Simulation summary

silicon-rich hydrogenated amorphous silicon nitride (SiN:H) with 13% H (modelled as Si52N56H16), reaction Si-H + H2 → Si-H + H2 of one molecule with one Si-H bond, at one 1.48 Å bond picked for a low product, with the attacked Si bonded to 2 H and 2 N, and the leaving H to 1 Si by PBE0-D3(BJ) on r²SCAN+rVV10 geometries (remark: barely checked against measurements; the glass is a bond-switching model; other bonds change too; probably about 0.2 eV too low, to judge by coupled cluster on molecules) => saddle-point energy (isolated molecule + pristine glass taken as zero) 2.45 eV, activation energy relative to the molecule's lowest-energy state next to the bond 2.51 eV
Al$_2$SiO$_5$ in the amorphous state, reaction Si-O + HCl → Si-Cl + H-O of one molecule with one Si-O bond, lowest value found among bonds of this type by rev-vdW-DF2 on r²SCAN+rVV10 geometries (remark: barely checked against measurements; a learned potential made the glass; probably about 0.2 eV too low, to judge by coupled cluster on molecules; the search is unsure in glasses with a metal; the molecule may have easier ways to react; the attacked bond doesn't fully break; includes a lasting rearrangement of the glass) => saddle-point energy (isolated molecule + pristine glass taken as zero) 1.07 eV
silanol-terminated alpha-cristobalite SiO$_2$ (101) surface, 4.9 OH nm⁻², all single silanols, etch step (*O)3Si(OH) + HF(g) + NH3(g) → (*O)2SiF(OH) + *OH + NH3(g) (HF breaking the Si-O back bond, with NH3 as the proton's relay), 1.63 nm^2 surface supercell by HSE06-D3(BJ)//r²SCAN+rVV10 (remark: r2SCAN+rVV10 missed its lab check on barriers; a barrierless path may exist; a higher saddle may lie on the way; the saddle covers only a later part of the step) => ΔE$_{TS}$ (relative to the separated reactants) -0.53 eV
hydrogenated a-SiC containing 42 atom % H (Si$_{40}$C$_{44}$H$_{60}$ supercell), reaction Si-C + HBr → Si-Br + H-C of one molecule with one Si-C bond, selected Si–C bond, r = 1.88 Å, low TS energy, Si (attacked) bound to 3 C and 1 Si, C (leaving) bound to 2 H and 2 Si at 111°, 111° and 112° to the bond by r²SCAN+rVV10 (remark: barely checked against measurements; the glass is a bond-switching model; probably about 0.2 eV too low, to judge by coupled cluster on molecules) => saddle-point energy (isolated molecule + pristine glass taken as zero) 0.53 eV, activation energy relative to the molecule's lowest-energy state next to the bond 0.83 eV
Si$_4$O$_5$N$_2$ in the amorphous state, reaction Si-N + HCl → Si-Cl + H-N of one molecule with one Si-N bond, one representative bond, length 1.71 Å, reacting Si center with 1 O and 3 N neighbors, departing N with 3 Si at 113° and 119° relative to the bond by r²SCAN on r²SCAN+rVV10 geometries (remark: barely checked against measurements; a learned potential made the glass; probably about 0.2 eV too low, to judge by coupled cluster on molecules; the highest of 2 saddles; the attacked bond doesn't fully break) => saddle-point energy (isolated molecule + pristine glass taken as zero) 1.68 eV, activation energy relative to the molecule's lowest-energy state next to the bond 1.30 eV
borosilicate glass (Si$_{30}$B$_8$O$_{72}$ model, Si:B = 15:4), reaction Si-O + HCl → Si-Cl + H-O of one molecule with one Si-O bond, single typical site: bond length 1.62 Å, Si under attack with 4 O neighbors, departing O with 2 Si neighbors and a bond angle of 130° by PBE0-D3(BJ) on r²SCAN+rVV10 geometries (remark: barely checked against measurements; the glass is a bond-switching model; probably about 0.2 eV too low, to judge by coupled cluster on molecules; the highest of 2 saddles) => saddle-point energy (isolated molecule + pristine glass taken as zero) 1.56 eV, activation energy relative to the molecule's lowest-energy state next to the bond 0.88 eV